Formula & Case & Method & Result \\
\hline
gaseous V(SH) & name: (sulfanyl)vanadium & ωB97X-D3(BJ) & R_V–S 2.284 Å \\
gaseous V(SH)2⁻ & quintet, anion of: bis(sulfanyl)vanadium & ωB97X-D3(BJ) & V–S distance (center to ligand) 2.397 Å; ∠S–V–S 180 degrees \\